Ho$_{6}$ErS$_{8}$ [Fm-3m, cubic] / DFT-PBEsol / bulk modulus: 93 GPa
Ca$_{2}$In$_{2}$S$_{5}$ [Pnma, orthorhombic] / DFT (r2SCAN) / bulk modulus: 55 GPa
Pd$_{5}$Al$_{6}$ [P-3m1, trigonal] / DFT (r2SCAN) / bulk modulus: 153 GPa
cryolite-type Na3CuF6 [P21/c] / r²SCAN+U / bulk modulus: 55 GPa
K2NiF4-type Ba$_{2}$RuO$_{4}$ [I4/mmm, tetragonal] / DFT (r2SCAN) / bulk modulus: 120 GPa
Ta$_{3}$GeC [Cmcm, orthorhombic] / DFT (r2SCAN) / bulk modulus: 243 GPa
HfAu [P4/mmm, tetragonal] / DFT (r2SCAN) / bulk modulus: 156 GPa
ScSb3Te6 [R-3m] / r²SCAN+rVV10 / bulk modulus: 30 GPa
Ag$_{2}$HgSiTe$_{3}$Se [Cm, monoclinic] / r²SCAN+rVV10 / bulk modulus: 38 GPa
Zr2SeS2 [C2/m] / DFT-PBEsol / bulk modulus: 80 GPa
As$_{2}$SO$_{6}$ [P2$_{1}$2$_{1}$2, orthorhombic] / r²SCAN+D4 / bulk modulus: 26 GPa
PbPdBr6 [C2/c] / DFT (r2SCAN) / bulk modulus: 15 GPa
Hf$_{6}$In$_{2}$N [P-3m1, trigonal] / DFT (r2SCAN) / bulk modulus: 128 GPa
KAlTe$_{2}$ [I4/mcm, tetragonal] / DFT (r2SCAN) / bulk modulus: 21 GPa
NdCdGa [P6$_{3}$mc, hexagonal] / DFT (r2SCAN) / bulk modulus: 67 GPa
Zr$_{2}$TiC$_{2}$ [C2/m, monoclinic] / DFT (r2SCAN) / bulk modulus: 174 GPa